First-principles data

ZnF2(110), reaction Zn* + 2 F* + PMe3(g) → Zn vacancy + ZnF2(PMe3)(g) at a top Zn atom (originally bonded to 5 F), 1.65 nm² cell by HSE06-D3(BJ)//r²SCAN+rVV10 (remark: not checked against measurements) => overall reaction energy per removed atom 2.52 eV
alpha-Al2O3 in R-3c, Zr on Al's site next to interstitial H, charge -2, C3 symmetry, atom: the defect's H, with 1 Al and 1 Zr as neighbours by r2SCAN => Einstein wavenumber ν̃_E in the stiffest direction with the remaining atoms held fixed 2401 cm^-1, middle principal Einstein frequency of the atom with the rest of the lattice held fixed 1106 cm^-1, lowest vibrational wavenumber from the single-atom partial Hessian (all other atoms frozen) 1105 cm^-1